Formula & Space group & Case & experiment & Method & Calculated E$_{gap}$ [eV] \\
\hline
Hf$_{5}$Ti$_{3}$C$_{2}$N$_{4}$ & P1, no. 1 & - & - & DFT-HSE06 & 0.0 \\
CrB-type ScSi & Cmcm, no. 63 & - & band gap = 0 eV (metallic, no gap) & DFT-HSE06 & 0.0 \\
Co$_{2}$Ni & I4/mmm, no. 139 & (110) face, 8.6 Å thin film & - & DFT-r2SCAN & 0.0 \\
RhAl$_{3}$S$_{6}$ & R-3, no. 148 & (11-20) face, 6.0 Å thin film & - & HISS & 1.8 \\
TlPO$_{3}$ & P2$_{1}$/c, no. 14 & (001) face, 6.0 Å thin film & - & N12 & 4.2 \\
Cs$_{2}$CuMnCl$_{6}$ & I4/mmm, no. 139 & - & - & LDA+U & 0.0 \\
Ir$_{2}$CoAl & - & (11-20) film, roughly 8 Å in thickness, outermost Al sites occupied by Cu & - & DFT-r2SCAN & 0.0 \\
V2In & I4/mmm & - & - & DFT-r2SCAN & 0.0 \\
Ti6TeSe & Pm-3 & - & - & LDA+SOC & 0.0 \\
Sr$_{3}$PdCu & - & (010) film, thickness ≈ 8 Å, indices referred to the ordered cell, Na substituted for the outermost Sr & - & DFT-HSE06 & 0.0 \\
In$_{2}$Se$_{5}$ & I4/m, no. 87 & (100) face, 7.3 Å thin film & - & DFT-PBEsol & 1.7 \\
Sr$_{2}$PtI & P2$_{1}$/m, no. 11 & (100) face, 12.3 Å thin film & - & DFT-PBEsol & 0.0 \\